{"formula": "Na₂Si₂O₅ with an amorphous structure", "case": "across 5 models of 108 atoms each", "xc": "r2SCAN+rVV10", "remark": "a learned potential made the glass", "theoretical median Γ–Γ gap including band-tail levels [eV]": 4.05}
{"formula": "amorphous InGaO_x (In/Ga = 1/2)", "case": "In atom (neighbours O at 2.13, 2.13, 2.14, 2.20, 2.21 and 2.31 Å; nearest metal Ga at 3.00 Å; 5.85 Å from the defect) at an O vacancy holding one H (charge 0; as H on metal; the missing O was bonded to 1 In and 2 Ga; nearest metals Ga at 1.8 Å, Ga at 1.9 Å, In at 2.5 Å, In at 3.3 Å and Ga at 3.4 Å)", "xc": "r2SCAN", "remark": "not checked against measurements; a learned potential made the glass; this method's Ga and In couplings were 30 to 70% too small in two measured radicals; the isotropic part lacks core polarization; this form is never the stable one in HSE06", "¹¹⁵In hyperfine tensor average (A_xx + A_yy + A_zz)/3 [MHz]": 67.6, "smallest-magnitude eigenvalue of the In-115 hyperfine matrix [MHz]": 64.5, "middle eigenvalue of the In-115 hyperfine matrix (ordered by magnitude) [MHz]": 65.0, "¹¹⁵In HFCC (largest-magnitude principal component) [MHz]": 73.2}
{"formula": "gas-phase dissociative electron attachment e⁻ + ZrCl3(NMe2) → ZrCl2(NMe2)⁻ + Cl", "xc": "CCSD(T)//ωB97X-D3(BJ)", "remark": "not checked against measurements", "thermochemical reaction threshold ΔE(0 K) [eV]": 4.09}
{"formula": "bixbyite In2O3", "sg": "Ia-3", "case": "Ir on In's site, on the In site with 6 O neighbours at a mean 2.18 Å, net spin 3 μB at charge +3 and 2 μB at charge +2", "xc": "r2SCAN", "remark": "one charge would lose its carrier to a band; the host also self-traps holes; such energies were too low in their lab check", "optical ionization energy (vertical) for hole detrapping from charge +3 [eV]": 0.51}
{"formula": "V_O defect in amorphous In-Sn oxide, In/Sn = 1/1", "case": "Fermi level at the conduction band minimum (CBM), statistics over 12 possible electron trap sites", "xc": "HSE06", "remark": "a learned potential made the glass; not checked against measurements", "fraction of sites with thermodynamically stable charge state +2 [%]": 83, "fraction of sites with thermodynamically stable charge state 0 [%]": 17}
{"formula": "Pbca-type antipolar HfO₂ with a cation-site Y fraction of 12.5% and a compensating O-site vacancy fraction of 3.12%, dopants filled successively into adjacent cation planes normal to the polar-phase c axis", "case": "supercell of Hf₂₈Y₄O₆₂, σ_ij = 0 for all components", "xc": "PBEsol", "smallest pseudocubic lattice constant [angstrom]": 5.040, "intermediate edge length of the pseudocubic cell [angstrom]": 5.096, "long-axis lattice parameter of the pseudocubic cell [angstrom]": 5.216}
{"formula": "aqueous conversion of [Ti(C6H6O7)(OH)(H2O)2]⁺ (distorted octahedral, singlet, ligand bound by 1 alcohol O and 2 carboxyl O, protonated at carboxyl O ×2) to [TiO(C6H7O7)(H2O)2]⁺ (octahedral, singlet, ligand bound by 1 alcohol OH and 2 carboxyl O, protonated at carboxyl O ×2 and coordinated alcohol O)", "case": "balanced by liquid water; ligand, in any protonation state: citrate", "xc": "LC-ωPBE-D3(BJ)/SMD//B3LYP-D4 with no outer waters", "remark": "not checked against measurements", "Gibbs energy change under standard-state conditions at 25 °C [kJ mol⁻¹]": 6.1}
{"formula": "reaction Ru(chd)(CO)3(g) + Al(C2H5)3(g) → RuAl(s) + chd(g) + 3 C2H4(g) + 3 CO(g) + 3/2 H2(g)", "case": "chd: 1,3-cyclohexadiene", "xc": "r2SCAN+rVV10//rev-vdW-DF2", "remark": "this method missed its lab check, putting depositions too far uphill", "reaction energy (electronic) [eV]": 4.59, "Δ_rG at 200 °C, p_i = 1 bar for every gas [eV]": -0.24, "Δ_rG at 300 °C, p_i = 1 bar for every gas [eV]": -1.12, "Δ_rG at 400 °C, p_i = 1 bar for every gas [eV]": -1.99}
{"formula": "amorphous oxide with a metal composition of In:Ga:Zn = 4:1:1", "case": "In atom (bonded to 6 O at 2.13 to 2.35 Å), pristine, quenched model 7", "xc": "r2SCAN with semicore states", "remark": "such values missed their lab check, which had only other elements; a learned potential made the glass", "indium-115 quadrupolar coupling C_Q [MHz]": -120}
{"formula": "perovskite CaTiO3 with 1 C for Ti in 8 formula units", "case": "stress-free, space group P1, pseudocubic axes a ≤ b ≤ c", "xc": "LDA", "remark": "not checked against measurements; the cell is polar, so this may be a frozen ferroelectric's response; includes local shifts around the defects", "ionic polarization calculated from formal charges [μC/cm2]": 26.3}
{"formula": "α-cristobalite SiO2(101) with 4.9 single silanols per nm²", "case": "band of the O-H stretch of OH bonded to Si (one mode per cell) at the reacting site before the step O-SiMe3* + HfCl4 → O-HfCl3* + SiMe3Cl (earlier: SiMe3(NMe2) binds at O-H and loses NMe2 as HNMe2), 1.6 nm² cell", "xc": "rev-vdW-DF2", "average interatomic distance in the bonds that stretch [angstrom]": 0.974}
{"formula": "interstitial O in amorphous In-Ga-Zn oxide (In:Ga:Zn = 1:1:2)", "case": "at a site where it rests at charge 0 as a peroxide ion, with O bonded to In at 2.17 Å, Zn at 2.25 Å, In at 2.31 Å, and O bonded to Zn at 1.95 Å, In at 2.12 Å", "xc": "HSE06 (relaxed in HSE06)", "remark": "a learned potential made the glass; not checked against measurements, and a related check on crystals missed; one site in one model", "effective electron–electron correlation energy U [eV]": -0.30}
{"formula": "the reaction Ir(hfac)(CO)2* → Ir(CF3C(O)CC(CF3)O)(CO)2* + H* on Ir(111) precovered with 5.6 NH per nm²", "case": "1.61 nm² cell, hfac: hexafluoroacetylacetonate", "xc": "rev-vdW-DF2", "remark": "this method missed its lab check on clean surfaces' barriers; the layer rearranges into a lower form than its reference; the layer has a lower arrangement that the search missed; the barrier may be too high, as the path starts above the reactants' lowest state; counts from the reactant's rearranged layer; the top may be too high, as its layer is in a higher form than the reactant's; the search may have missed a lower arrangement of the layer", "reaction barrier measured from the adsorbed reactant [eV]": 1.97}
{"formula": "Zn/Ta co-substituted anatase TiO₂ with 1 Zn and 2 Ta on the Ti sublattice per 16 f.u.", "case": "lowest-energy arrangement identified, zero stress, space group P4̄m2, ideal anatase cell setting with a ≤ b", "xc": "PBEsol on r2SCAN+rVV10 geometries", "remark": "not checked against measurements", "average a-axis dynamical effective charge of titanium [e]": 6.54, "site-averaged b-axis Born effective charge of titanium [e]": 6.54, "mean Born effective charge Z*_cc of Ti [e]": 5.49, "average a-axis dynamical effective charge of zinc [e]": 2.65, "site-averaged b-axis Born effective charge of zinc [e]": 2.65, "mean Born effective charge Z*_cc of Zn [e]": 2.86}
{"formula": "θ-Al2O3", "sg": "C2/m", "case": "F on O's site next to N on O's site, charge -1, spin 1/2, on the O site with 3 Al at a mean 1.83 Å and the O site with 4 Al at a mean 1.93 Å, about C1 symmetry, nucleus: O with 3 Al at 1.78 to 1.88 Å, 3.4 Å from the atom with the most spin", "xc": "r2SCAN on HSE06 geometries", "remark": "this charge is never the stable one; in a test radical the isotropic part was over 25% off the all-electron value", "isotropic hyperfine parameter a for ¹⁷O [MHz]": -96.0, "axial component of the ¹⁷O hyperfine tensor, (A∥ − A_iso)/2 [MHz]": -5.81}
{"formula": "amorphous InGaO_x (In/Ga = 1/5)", "case": "O atom (bonded to 1 In and 2 Ga; 3.83 Å from the defect) at interstitial H (charge +1; as a hydroxyl; nearest metals Ga at 2.4 Å, Ga at 2.6 Å, Ga at 2.9 Å, Ga at 2.9 Å and In at 3.1 Å)", "xc": "HSE06 on r2SCAN geometries", "remark": "such values missed their lab check; a learned potential made the glass; includes a lasting rearrangement of the glass", "C_Q(¹⁷O) [MHz]": 4.39}
{"formula": "amorphous InGaO_x (In/Ga = 2/1)", "case": "O atom (bonded to 3 In and 1 Ga; 2.76 Å from the defect) at an O vacancy holding two H (charge +2; as one H on metal and a hydroxyl; the missing O was bonded to 1 In and 2 Ga; nearest metals Ga at 2.0 Å, Ga at 2.1 Å, In at 2.4 Å, In at 3.0 Å and Ga at 3.7 Å)", "xc": "HSE06 on r2SCAN geometries", "remark": "such values missed their lab check; a learned potential made the glass", "C_Q(¹⁷O) [MHz]": -2.94}
{"formula": "MgO (magnesia)", "case": "copper on the magnesium site (Cu_Mg), charge 0, spin 1/2, about D4h symmetry, nucleus: O with 1 Cu at 2.03 Å and 5 Mg at 2.11 to 2.17 Å, 2.03 Å from the atom with the most spin, mean of 2 alike", "xc": "HSE06", "smallest-magnitude principal value of the ¹⁷O hyperfine tensor [MHz]": -24.3, "¹⁷O HFC principal value A_ii (second largest in magnitude) [MHz]": -24.3, "principal component of A(¹⁷O) with the largest absolute value [MHz]": -63.1, "core-polarization contribution to the ¹⁷O isotropic hyperfine coupling constant [MHz]": 9.78}
{"formula": "amorphous oxide with a metal composition of In:Ga:Zn = 5:1:6", "case": "O atom (bonded to 1 In and 3 Zn; 3.60 Å from the defect) at interstitial H (charge -1; as a hydroxyl; nearest metals Zn at 2.3 Å, Zn at 2.4 Å, Zn at 2.5 Å, In at 2.5 Å and Zn at 2.8 Å)", "xc": "r2SCAN", "remark": "such values missed their lab check; a learned potential made the glass; it may ionize in a larger cell; metals trap two of the electrons, and in HSE06 such forms are almost never as stable as charge +1", "C_Q(¹⁷O) [MHz]": 1.85, "electric field gradient asymmetry parameter": 0.86}
{"formula": "the aqueous cleavage of the Si-Cl bond of Si(SiH3)3-Cl (a cluster model of silicon after a halogen's etch) by HF2⁻", "case": "2 further explicit waters, etchant at 1 mol/L, associative path", "xc": "ωB97M-V/SMD//B3LYP-D4", "remark": "this method missed its lab check; rough, as its top isn't a saddle", "overall free-energy barrier ΔG‡ (25 °C, largest climb from the reactants or any earlier minimum) [kJ mol⁻¹]": 15.5, "lg(k/s⁻¹) per bond from Eyring theory at 25 °C and c(etchant) = 1 mol/L": 10.1}
{"formula": "the reaction TaH(NH2)Cp2* + H* → Ta(NH2)Cp2* + H2* on N-terminated ε-TaN(10-11)", "xc": "optB88-vdW//rev-vdW-DF2", "remark": "the same calculation in rev-vdW-DF2 missed its lab check; an adsorbate's ring lies on the surface, and has nearly left its metal; the path's real top is probably higher; only an estimate, as no saddle converged; a reactant or product has no intact minimum", "activation barrier with respect to the separately adsorbed reactants [eV]": 1.48}
{"formula": "h-boron nitride", "case": "magnesium on the boron site (Mg_B), N↑ − N↓ equivalent to 2 μB at q = +1 and 1 μB at q = 0", "xc": "DD-r2SCAN + one-dimensional multiphonon theory with HSE06 coupling", "remark": "it has rearranged away from the named sites; from an extrapolated curve; such values missed their lab check badly, and real capture can be far faster", "hole-capture cross section of the 0 charge state at 300 K, direct multiphonon process [cm²]": 4.8e-17}
{"formula": "glassy InGaZnO₄", "case": "O atom (bonded to 2 In, 1 Ga and 1 Zn; 2.65 Å from the defect) at an O vacancy holding one H (charge -1; as H on metal; the missing O was bonded to 1 Ga and 3 Zn; nearest metals Zn at 1.6 Å, Zn at 1.8 Å, Ga at 1.9 Å, Zn at 2.0 Å and In at 3.4 Å)", "xc": "r2SCAN", "remark": "not checked against measurements; a learned potential made the glass; metals trap two of the electrons, and in HSE06 such forms are almost never as stable as charge +1; without the cell's charged background, about 0.2 eV higher per unit of positive charge; with the core hole its sign may differ", "O 1s binding energy shift in the initial-state approximation, relative to the O mean in the pristine film [eV]": 0.46, "O 1s BE shift (initial state only, same atom, defective minus pristine) [eV]": -0.05}
{"formula": "elementary step Al(CH₃)₂Cl* + * → Al(CH₃)₂* + Cl* on Ni₂Al₃(101̄1) with Al termination", "xc": "RPBE//rev-vdW-DF2", "remark": "this method puts whole depositions too far uphill", "Δ_rE for separately adsorbed species [eV]": -0.14}